DFT results

1. surface step NH3* + F* → NH2* + HF* on an Mo(110) slab carrying 7.1 preadsorbed F atoms per nm², 1.12 nm² cell: optB88-vdW//rev-vdW-DF2 (remark: not checked against measurements; the layer rearranges into a higher form than its reference, and a lower one may exist; an adsorbed state may be short-lived) reaction energy with each species adsorbed separately 0.84 eV
2. cubic carbon (Fd-3m), interstitial Li diffusion, path: the lowest for long-range travel, charge +1: PBEsol (remark: the same calculation in r2SCAN missed its lab check) migration volume ΔV_m = ∂E_m/∂P 1.3 Å^3, strain derivative of the migration barrier for biaxial strain in the (001) plane (tensile positive) -62 meV/%, minimum strain derivative of the migration barrier over orientations, uniaxial stress along [110] (tensile strain positive) -93 meV/%, highest change in migration barrier per unit tensile strain over all orientations, uniaxial stress along [110] 31 meV/%
3. Ge(111) surface covered with adsorbed hydrogen, reaction PH3(g) + H* → PH2* + H2(g) (exchange with a surface group; the two bonds swap partners) at a surface Ge atom, 1.25 nm² cell: transition-state theory on HSE06-D3(BJ)//r2SCAN+rVV10 with a ωB97M-V cluster correction (remark: not checked against measurements) decadic logarithm of the rate per available site in 1/s, from the gas phase over the barrier, at 1 Torr and 300 °C -16.2, decadic logarithm of the rate per available site in 1/s, from the gas phase over the barrier, at 1 Torr and 400 °C -13.3, decadic logarithm of the rate per available site in 1/s, from the gas phase over the barrier, at 1 Torr and 500 °C -11.1, common logarithm of the rate constant in s⁻¹ for the adsorbed reactant to cross the barrier at 300 °C -8.7
4. ion-pair production in the gas phase (e + SiHI2 → SiHI⁺ + I⁻ + e): ωB97M-V//ωB97X-D3(BJ) (remark: not checked against measurements) thermochemical threshold E_th(0 K) 7.61 eV
5. Al8Mo3 (C2/m), Al-Mo divacancy, cell with β = 101°: r2SCAN (remark: not checked against measurements; uses lower magnetic states in which it wasn't relaxed) E_bind for Al vacancy and Mo vacancy (> 0 is attractive) 0.87 eV
6. gaseous BH2(NEtMe), name: (ethylmethylamino)borane: r2SCAN-D4//ωB97X-D3(BJ) (remark: this method's mean absolute error is over its lab check's limit) vertical ionization energy 9.27 eV
7. reaction Co(tmeda)Cl2* + SiI3* → Co(tmeda)Cl* + SiClI3* on Co/Si-terminated CoSi(100), tmeda: tetramethylethylenediamine: harmonic transition-state theory on rev-vdW-DF2 (remark: this method missed its lab check on barriers; an adsorbate has partly split; close to its periodic image, so may depend on the cell's size; the barrier may be too low, as DFT didn't follow the whole path; the barrier may be far too high, as the path may not begin at the reactant's lowest pose) log10 of the site-normalized backward rate constant in s⁻¹ at unit coverages, 300 °C 0.6
8. the gas-phase reaction P(NEtMe)3 → PH(NEtMe)2 + MeN=CHMe: CCSD(T)//PBE0-D3(BJ) (remark: not checked against measurements) enthalpy of activation, ΔH‡, at T = 298 K for one step 268.9 kJ/mol
9. polar o-phase of Hf0.5Zr0.5O2 (Pca2₁), (001) film at +1% biaxial strain, one quasi-random Hf16Zr16O64 cell: r2SCAN+rVV10 average QTAIM atomic charge of Hf 2.73 e, average QTAIM atomic charge of Zr 2.69 e, average QTAIM atomic charge of O -1.36 e
10. amorphous InGaZnO4 with a low mass density of 4.75 g cm⁻³, O atom (bonded to 2 In and 1 Ga; 2.55 Å from the defect) at an O vacancy (charge +2; the missing O was bonded to 2 In and 1 Ga; nearest metals In at 2.2 Å, Ga at 2.3 Å, Zn at 2.8 Å and In at 3.3 Å): LAK on r2SCAN geometries (remark: such values missed their lab check; a learned potential made the glass; includes a lasting rearrangement of the glass) ¹⁷O QCC (C_Q) 5.85 MHz
11. Al2O3/In0.5Ga0.5As(001) stack (cation-terminated substrate), O atom (bonded to 2 Al at 1.78 to 1.90 Å and 1 In at 2.05 Å; 4.7 Å from the defect's centre; 1.4 Å into the amorphous Al2O3 from the interface) at an O vacancy (charge 0; 4.5 Å into the amorphous Al2O3 from the interface) in a stack: HSE06 (remark: one small model of the interface; the alloy is an ordered stand-in) ground-state intrinsic atomic orbital charge q_IAO of O -0.87 e
12. pristine m-HfO2(001), ordered monolayer of the amine C12H27N (R-NH2 → RNH2*, R = dodecyl), 2.53 molecules per nm², 2 per cell: rev-vdW-DF2 (remark: includes a rearrangement of the surface) N_gauche in the tails 0 per cell, mean number of surface anchoring bonds 1 per molecule, average length of the bonds between the molecule's nitrogen and surface hafnium 2.33 Å
13. isolated Li⁰–O⁰ atom pair, lowest electronic state found, classical scattering by the repulsive part of the potential, Li striking O at rest, by laboratory energy: scalar-relativistic r2SCAN (remark: not checked against measurements) nuclear contribution to the stopping cross section at 143 eV 48.6 eV Å², nuclear contribution to the stopping cross section at 430 eV 63.8 eV Å², nuclear contribution to the stopping cross section at 1434 eV 74.2 eV Å², nuclear contribution to the stopping cross section at 4301 eV 64.3 eV Å²
14. Mg-substituted m-phase HfO2 (P21/c) with a Mg cation fraction of 3.12% and a compensating O-vacancy fraction of 1.56%, stress-free, one quasi-random Hf31MgO63 cell: HSE06 on r2SCAN+rVV10 geometries (remark: not checked against measurements) calculated band gap (counting any defect levels) 5.6 eV
15. Ge4Se3S (P-1), Al on Ge's site, an ordered alloy, on the 2i site with 1 S + 2 Se neighbours at a mean 2.53 Å: r2SCAN+rVV10 with HSE06 band edges (remark: a charge may not be stable; such peaks were too low in GaN; this method missed its lab check on levels) luminescence band maximum for radiative capture of a hole by the defect with charge -1 0.45 eV
16. Si(100)-(2×1), with one Br on each dimer atom, one impact of a neutral 5 eV H atom, incident along the normal, aimed at a point 0.1 Å from the highest Si atom, on a line that passes 0.77 Å from Br 2.1 Å above the top and 0.10 Å from Si at the top, slab at 0 K, at the moment of the greatest force on the projectile: r2SCAN+rVV10 on r2SCAN geometries (remark: not checked against measurements; one trajectory, not a mean) E_pot − E_pot(slab at rest, projectile at ∞) 3.99 eV